According to PET-OMat-S (machine-learned potential), Co₄NbRh (space group F4̄3m) has a lowest optical phonon at the zone centre (negative if imaginary) of 104.5 cm⁻¹.
At the DFT-PBEsol level, AgGaY (space group P6₃/mmc) shows a bulk modulus of 84 GPa.
At the hybrid DFT (HSE06) level, ordered Mg₀.₂₅Cd₀.₇₅S (space group R3m) (biaxially strained by -3% in the (101̄0) plane) (remark: without LO-TO splitting) shows a top optical phonon of 381 cm-1.
At the DFT-PBEsol level, AgIrPt₂ (space group Pmmm) (at the lattice parameters of IrPt₂Cu) shows a density of states within about 0.2 eV of the Fermi level of 1.107 states/eV per atom and a mean Fermi velocity of 2.851 10⁵ m/s.
According to GFN1-xTB (tight binding), Sn5Si3 (space group Amm2) (remark: without LO-TO splitting) has a top optical phonon of 435 cm-1.
According to r2SCAN+rVV10, S₂Se₂SnZr (space group Pm) has an energy of formation of -1.1 eV/atom.
At the DFT (r2SCAN) level, AsFeInN (space group R3m) (remark: doubtful) shows a density of states within about 0.2 eV of the Fermi level of 0.422 states/eV per atom, a spin polarisation near the Fermi level of -5.28 % and a largest spin moment on one atom of 2.596 μB.
According to DFT-PBEsol, CuGaZn (space group P4/nmm) has an energy of formation of 0.0 eV/atom.